Simulation summary

[ωB97M-V//ωB97X-D3(BJ)] gas-phase dissociation SiF3(dmae) → SiF2(dmae) + F, dmae: 2-dimethylaminoethoxo (remark: not checked against measurements): bond dissociation energy D_0 = 6.89 eV
[CCSD(T)//ωB97X-D3(BJ)] splitting of a free PtOF molecule into neutral PtF and O fragments (remark: not checked against measurements; a ground state's spin is unsure): bond dissociation energy D_0 = 4.35 eV
[r²SCAN-D4//ωB97X-D3(BJ)] splitting of a free AsBr₃ molecule into neutral AsBr₂ and Br fragments (remark: not checked against measurements): bond dissociation energy D_0 = 2.59 eV
[B2GP-PLYP-D3(BJ)//ωB97X-D3(BJ)] dissociation of the gas-phase dimer (CuI)2 into two CuI monomers (remark: not checked against measurements): bond dissociation energy D_0 = 2.50 eV
[CCSD(T)//ωB97X-D3(BJ)] splitting of a free H₂CN molecule into neutral CH₂ and N fragments, parent molecule: methaniminyl radical (remark: not checked against measurements): bond dissociation energy D_0 = 6.30 eV
[CCSD(T)//ωB97X-D3(BJ)] gas-phase dissociation BMe2(SiCl3) → BMe2 + SiCl3 (remark: not checked against measurements): bond dissociation energy D_0 = 3.87 eV
[ωB97M-V//ωB97X-D3(BJ)] gas-phase dissociation GeH2(OMe) → GeH(OMe) + H (remark: not checked against measurements): bond dissociation energy D_0 = 1.69 eV
[B2GP-PLYP-D3(BJ)//ωB97X-D3(BJ)] splitting of a free TaFCl₃ molecule into neutral TaCl₃ and F fragments (remark: not checked against measurements; a ground state's spin is unsure): bond dissociation energy D_0 = 5.86 eV
[r²SCAN-D4//ωB97X-D3(BJ)] gas-phase dissociation SiH2(nBu) → SiH2 + nBu (remark: not checked against measurements): bond dissociation energy D_0 = 2.74 eV
[B2GP-PLYP-D3(BJ)//ωB97X-D3(BJ)] gas-phase dissociation SnCl3(OMe) → SnCl2(OMe) + Cl (remark: not checked against measurements): bond dissociation energy D_0 = 3.53 eV
[r²SCAN-D4//ωB97X-D3(BJ)] splitting of a free GeHF₂Cl molecule into neutral GeHFCl and F fragments (remark: not checked against measurements): bond dissociation energy D_0 = 5.28 eV
[r²SCAN-D4//ωB97X-D3(BJ)] SiH(CF₃) → SiH + CF₃ (gas phase) (remark: not checked against measurements): bond dissociation energy D_0 = 2.78 eV
[r²SCAN-D4//ωB97X-D3(BJ)] gas-phase dissociation AlF3(PMe3) → AlF3 + PMe3 (remark: not checked against measurements): bond dissociation energy D_0 = 1.60 eV
[r²SCAN-D4//ωB97X-D3(BJ)] PdO(OH) → PdO + OH (gas phase) (remark: not checked against measurements): bond dissociation energy D_0 = 3.14 eV
[CCSD(T)//ωB97X-D3(BJ)] the gas-phase dissociation cod → C8H11 (SMILES [CH]1/C=C\CC/C=C\C1) + H, parent molecule: 1,5-cyclooctadiene (remark: not checked against measurements): bond dissociation energy D_0 = 3.64 eV
[CCSD(T)//ωB97X-D3(BJ)] vapor-phase Rh(CO) splitting into one rhodium atom and CO (remark: not checked against measurements; a ground state's spin is unsure; an atom's spin-orbit lowering may be too small): bond dissociation energy D_0 = 2.14 eV